Computed values

## 1T-HfS2 (P-3m1)
HSE06 results
computed band gap: 1.6 eV
experimental value: band gap 1.96 eV (n-type)